When a neutral V_N center in δ′-dititanium nitride (at the N-rich extreme) is calculated with r2SCAN meta-GGA, the formation energy E_f is 4.86 eV.

We ran r2SCAN meta-GGA on a neutral V_Ca center in Ba₃Ca₂Si₂N₆ (#15) (at the Ca-rich extreme) and found that its formation energy E_f is 5.23 eV.

We ran r2SCAN meta-GGA on a neutral V_Mg center in GdMgAg (#189) (at the Mg-rich extreme) (remark: ends as Ag on Mg's site beside a vacancy of Ag) and found that its formation energy E_f is 1.27 eV.

We ran r2SCAN meta-GGA on a neutral V_Cr center in Nb₄Cr₂Si₅ (#72) (at the Cr-rich extreme) and found that its formation energy E_f is 1.34 eV.

When a neutral V_Te center in Cu₂MgSiTe₄ (#121) (at the Te-rich extreme) is calculated with r²SCAN+rVV10, the formation energy E_f is 2.60 eV.

We ran r²SCAN+rVV10 on a neutral V_S center in 2H-niobium disulfide (#194) (at the S-rich extreme) and found that its formation energy E_f is 2.51 eV.

When a neutral Ge vacancy in BaGe2P2 (P42mc) (site 4e at 0.17 0.5 0.62, Ge-rich) is calculated with r2SCAN meta-GGA (remark: ends as P on Ge's site beside a vacancy of P), the formation energy E_f is 1.47 eV.

We ran r2SCAN meta-GGA on a neutral V_Pd center in La₆Pd₁₃Zn₄ (#229) (Wyckoff position 2a at (0, 0, 0), Pd-rich limit) and found that its formation energy E_f is 1.73 eV.

We ran r2SCAN meta-GGA on a neutral V_W center in δ-tungsten mononitride (at the W-rich extreme) and found that its formation energy E_f is -3.15 eV.

We ran r²SCAN+rVV10 on a neutral V_Sn center in SnGe₇Te₈ (#160) (at the Sn-rich extreme) and found that its formation energy E_f is 0.27 eV.

When a neutral V_Ta center in rocksalt tantalum carbide (#225) (at the Ta-rich extreme) is calculated with r2SCAN meta-GGA, the formation energy E_f is 3.24 eV.

We ran r2SCAN meta-GGA on a neutral V_Mo center in gadolinium molybdate (#15) (in the molybdenum-rich limit, 4e position at fractional coordinates 0, 0.88, 0.25) and found that its formation energy E_f is 11.47 eV.

When a neutral V_N center in Al₇BN₈ (#8) (4b position, fractional coordinates (0.07, 0.27, 0.52), nitrogen-rich conditions) is calculated with r2SCAN meta-GGA, the formation energy E_f is 5.07 eV.

We ran r2SCAN meta-GGA on a neutral V_Ca center in Ca₃InP₃ (#62) (Wyckoff position 4c at (0.27, 0.25, 0.29), Ca-rich limit) and found that its formation energy E_f is 4.30 eV.

When a neutral V_Te center in Ge₅As₂Te₈ (#164) (2d (1/3, 2/3, z) with z = 0.32, Te-rich chemical potentials) is calculated with r²SCAN+rVV10 (remark: Another defect let the crystal relax to a form that is 7 meV per atom lower, so the crystal is unstable at 0 K, and these numbers are for the undistorted form), the formation energy E_f is 1.44 eV.

When a neutral V_Mn center in LuMn₄Al₈ (#139) (at the Mn-rich extreme) is calculated with r2SCAN meta-GGA, the formation energy E_f is 1.87 eV.

We ran r2SCAN meta-GGA on a neutral V_Ag center in proustite (silver thioarsenite) (at the Ag-rich extreme) and found that its formation energy E_f is 0.29 eV.

When a neutral Ti vacancy in YTi2Ga4 (I4/mmm) (Ti-rich) is calculated with r2SCAN meta-GGA, the formation energy E_f is 2.11 eV.

When a neutral V_Ga center in GaMo₄S₈ (#160) (at the Ga-rich extreme) is calculated with r2SCAN meta-GGA, the formation energy E_f is 3.19 eV.

When a neutral V_Na center in Na₈SnSb₄ (#227) (Wyckoff position 16c at (0, 0, 0), Na-rich limit) is calculated with r²SCAN+rVV10, the formation energy E_f is 1.46 eV.

When a neutral V_N center in Nb₃Al₂N (#213) (at the N-rich extreme) is calculated with r2SCAN meta-GGA, the formation energy E_f is 3.35 eV.

We ran r2SCAN meta-GGA on a neutral V_S center in Ag₂B₂SeS₃ (#5) (Wyckoff position 4c at (0.26, 0.22, 0.35), S-rich limit) (remark: ends as Ag on S's site beside a vacancy of Ag) and found that its formation energy E_f is 2.38 eV.

We ran r2SCAN meta-GGA on a neutral V_Cr center in Ba₂CrN₃ (#2) (at the Cr-rich extreme) and found that its formation energy E_f is 4.56 eV.

When a neutral Sc vacancy in Sc2Ni2Si3 (Cmcm) (site 4c at 0 0.05 0.25, Sc-rich) is calculated with r2SCAN meta-GGA, the formation energy E_f is 3.61 eV.

When a neutral V_P center in Ba₂NiCuP₂ (#187) (1d (1/3, 2/3, z) with z = 0.5, P-rich chemical potentials) is calculated with r2SCAN meta-GGA, the formation energy E_f is 2.89 eV.

We ran r2SCAN meta-GGA on a neutral V_P center in Al₂AsP (#115) (at the P-rich extreme) and found that its formation energy E_f is 4.86 eV.

We ran r²SCAN+rVV10 on a neutral V_B center in h-boron nitride (at the B-rich extreme) and found that its formation energy E_f is 10.14 eV.

When a neutral Se vacancy in chalcopyrite AgGaSe2 (I-42d) (Se-rich) is calculated with r2SCAN meta-GGA, the formation energy E_f is 2.54 eV.

When a neutral V_Os center in Zr₅Os₄Ag (#123) (Os-rich environment, lattice site 2h, frac. coords 0.5 0.5 0.1) is calculated with r2SCAN meta-GGA, the formation energy E_f is 1.62 eV.

We ran r²SCAN+U on a neutral O vacancy in Y2Co(SO4)2(TeO3)2 (P-1) (site 2i at 0.13 0.77 0.93, O-rich) and found that its formation energy E_f is 3.02 eV.

When a neutral V_Ta center in Sr₃Al₃TaSi₂O₁₄ (#150) (at the Ta-rich extreme) is calculated with r2SCAN meta-GGA, the formation energy E_f is 17.00 eV.

When a neutral Te vacancy in GeAs4Te7 (P-3m1) (site 1b at 0 0 0.5, Te-rich) is calculated with r²SCAN+rVV10, the formation energy E_f is 1.01 eV.